According to HSE06, F_i–H_i in InGaZnO4 in P2/m (ordered cations, spin moment of 1 μB in the +1 charge state and 0 μB in the 0 charge state) (remark: the same atoms are lower as another defect) has a configuration coordinate displacement ΔQ for the +1/0 transition of 3.59 amu^½ Å and a largest shift in atomic position between the relaxed +1 and 0 charge states of 0.28 Å.